Computed values

CoTa$_2$ (I4/mcm), relaxed using the r2SCAN functional
functional: PBEsol + Boltzmann transport with a constant mean free path
remark: not checked against measurements
transverse orbital magnetoresistance Δρ/ρ (averaged over three axes, with field times mean free path at 100 T nm): 1.9 %
transverse orbital magnetoresistance Δρ/ρ (averaged over three axes, with field times mean free path at 1000 T nm): 47 %
longitudinal orbital magnetoresistance Δρ/ρ (averaged over three axes, with field times mean free path at 100 T nm): 1.1 %
longitudinal orbital magnetoresistance Δρ/ρ (averaged over three axes, with field times mean free path at 1000 T nm): 25 %

Al$_2$Ag$_3$La (P6/mmm), relaxed using the r2SCAN functional
functional: r2SCAN + Boltzmann transport with a constant mean free path
remark: not checked against measurements
transverse orbital magnetoresistance Δρ/ρ (averaged over three axes, with field times mean free path at 100 T nm): 1.9 %
transverse orbital magnetoresistance Δρ/ρ (averaged over three axes, with field times mean free path at 1000 T nm): 51 %
longitudinal orbital magnetoresistance Δρ/ρ (averaged over three axes, with field times mean free path at 100 T nm): 0.93 %
longitudinal orbital magnetoresistance Δρ/ρ (averaged over three axes, with field times mean free path at 1000 T nm): 18 %

Nb$_2$C (Pnma), structure optimized with r2SCAN, axes chosen so that a > c > b
functional: PBEsol + Boltzmann transport with a constant mean free path
remark: not checked against measurements
transverse orbital magnetoresistance Δρ/ρ (averaged over three axes, with field times mean free path at 100 T nm): 3.4 %
transverse orbital magnetoresistance Δρ/ρ (averaged over three axes, with field times mean free path at 1000 T nm): 87 %
longitudinal orbital magnetoresistance Δρ/ρ (averaged over three axes, with field times mean free path at 100 T nm): 1.8 %
longitudinal orbital magnetoresistance Δρ/ρ (averaged over three axes, with field times mean free path at 1000 T nm): 27 %

orthorhombic Ni$_2$Ge, structure optimized with r2SCAN, axes chosen so that c > a > b
functional: r2SCAN + Boltzmann transport with a constant mean free path
remark: not checked against measurements
transverse orbital magnetoresistance Δρ/ρ (averaged over three axes, with field times mean free path at 100 T nm): 1.2 %
transverse orbital magnetoresistance Δρ/ρ (averaged over three axes, with field times mean free path at 1000 T nm): 25 %
longitudinal orbital magnetoresistance Δρ/ρ (averaged over three axes, with field times mean free path at 100 T nm): 0.75 %
longitudinal orbital magnetoresistance Δρ/ρ (averaged over three axes, with field times mean free path at 1000 T nm): 15 %

Rh$_5$Si$_3$ (Pbam), structure optimized with r2SCAN, axes chosen so that b > a > c
functional: r2SCAN + Boltzmann transport with a constant mean free path
remark: not checked against measurements
transverse orbital magnetoresistance Δρ/ρ (averaged over three axes, with field times mean free path at 100 T nm): 2.8 %
transverse orbital magnetoresistance Δρ/ρ (averaged over three axes, with field times mean free path at 1000 T nm): 60 %
longitudinal orbital magnetoresistance Δρ/ρ (averaged over three axes, with field times mean free path at 100 T nm): 1.2 %
longitudinal orbital magnetoresistance Δρ/ρ (averaged over three axes, with field times mean free path at 1000 T nm): 25 %

AuCu3-type In$_3$Sc (Pm$\bar{3}$m), relaxed using the r2SCAN functional
functional: HSE06 + Boltzmann transport with a constant mean free path
remark: not checked against measurements
transverse orbital magnetoresistance Δρ/ρ (averaged over three axes, with field times mean free path at 100 T nm): 1.5 %
transverse orbital magnetoresistance Δρ/ρ (averaged over three axes, with field times mean free path at 1000 T nm): 36 %
longitudinal orbital magnetoresistance Δρ/ρ (averaged over three axes, with field times mean free path at 100 T nm): 1.2 %
longitudinal orbital magnetoresistance Δρ/ρ (averaged over three axes, with field times mean free path at 1000 T nm): 21 %

Ir$_3$YB$_2$ (P6/mmm), relaxed using the r2SCAN functional
functional: r2SCAN + Boltzmann transport with a constant mean free path
remark: not checked against measurements
transverse orbital magnetoresistance Δρ/ρ (averaged over three axes, with field times mean free path at 100 T nm): 1.7 %
transverse orbital magnetoresistance Δρ/ρ (averaged over three axes, with field times mean free path at 1000 T nm): 45 %
longitudinal orbital magnetoresistance Δρ/ρ (averaged over three axes, with field times mean free path at 100 T nm): 0.76 %
longitudinal orbital magnetoresistance Δρ/ρ (averaged over three axes, with field times mean free path at 1000 T nm): 12 %

AuCu3-type Pd$_3$Y, relaxed using the r2SCAN functional
functional: r2SCAN + spin-orbit coupling + Boltzmann transport with a constant mean free path
remark: not checked against measurements
transverse orbital magnetoresistance Δρ/ρ (averaged over three axes, with field times mean free path at 100 T nm): 0.24 %
transverse orbital magnetoresistance Δρ/ρ (averaged over three axes, with field times mean free path at 1000 T nm): 15 %
longitudinal orbital magnetoresistance Δρ/ρ (averaged over three axes, with field times mean free path at 100 T nm): 0.18 %
longitudinal orbital magnetoresistance Δρ/ρ (averaged over three axes, with field times mean free path at 1000 T nm): 10 %

AlLa$_3$ (Pm$\bar{3}$m), relaxed using the r2SCAN functional
functional: r2SCAN + Boltzmann transport with a constant mean free path
remark: not checked against measurements; the lattice has imaginary phonons at 295 K in one or more functionals
transverse orbital magnetoresistance Δρ/ρ (averaged over three axes, with field times mean free path at 100 T nm): 1.8 %
transverse orbital magnetoresistance Δρ/ρ (averaged over three axes, with field times mean free path at 1000 T nm): 41 %
longitudinal orbital magnetoresistance Δρ/ρ (averaged over three axes, with field times mean free path at 100 T nm): 1.5 %
longitudinal orbital magnetoresistance Δρ/ρ (averaged over three axes, with field times mean free path at 1000 T nm): 31 %

Ta2AlC MAX phase (P63/mmc), r2SCAN structure
functional: r2SCAN + Boltzmann transport with a constant mean free path
remark: not checked against measurements
transverse orbital magnetoresistance Δρ/ρ (averaged over three axes, with field times mean free path at 100 T nm): 0.79 %
transverse orbital magnetoresistance Δρ/ρ (averaged over three axes, with field times mean free path at 1000 T nm): 31 %
longitudinal orbital magnetoresistance Δρ/ρ (averaged over three axes, with field times mean free path at 100 T nm): 0.44 %
longitudinal orbital magnetoresistance Δρ/ρ (averaged over three axes, with field times mean free path at 1000 T nm): 12 %

LuHCl (R$\bar{3}$m), relaxed using the r2SCAN functional
functional: r2SCAN + Boltzmann transport with a constant mean free path
remark: not checked against measurements; without dispersion, so weakly bound layers or chains may lie too far apart
transverse orbital magnetoresistance Δρ/ρ (averaged over three axes, with field times mean free path at 100 T nm): 0.94 %
transverse orbital magnetoresistance Δρ/ρ (averaged over three axes, with field times mean free path at 1000 T nm): 63 %
longitudinal orbital magnetoresistance Δρ/ρ (averaged over three axes, with field times mean free path at 100 T nm): 0.13 %
longitudinal orbital magnetoresistance Δρ/ρ (averaged over three axes, with field times mean free path at 1000 T nm): 2.0 %

CuMg$_4$La (P$\bar{6}$2m), relaxed using the r2SCAN functional
functional: r2SCAN + spin-orbit coupling + Boltzmann transport with a constant mean free path
remark: not checked against measurements
transverse orbital magnetoresistance Δρ/ρ (averaged over three axes, with field times mean free path at 100 T nm): 4.2 %
transverse orbital magnetoresistance Δρ/ρ (averaged over three axes, with field times mean free path at 1000 T nm): 89 %
longitudinal orbital magnetoresistance Δρ/ρ (averaged over three axes, with field times mean free path at 100 T nm): 2.3 %
longitudinal orbital magnetoresistance Δρ/ρ (averaged over three axes, with field times mean free path at 1000 T nm): 36 %